Within HSE06, ordered Cd<sub>0.25</sub>Zn<sub>0.5</sub>Hg<sub>0.25</sub>Se<sub>0.25</sub>Te<sub>0.75</sub> [Cm] (biaxial ε<sub>∥</sub> = +1%, (001) plane) is found to have a wavenumber of the lowest-lying optical phonon at the Brillouin zone centre (negative if imaginary) of 27.96 1/cm.